Computed values

monoclinic HgZn$_{2}$Te$_{3}$ (space group Cc)
functional: Stillinger-Weber (force field)
bulk modulus: 49 GPa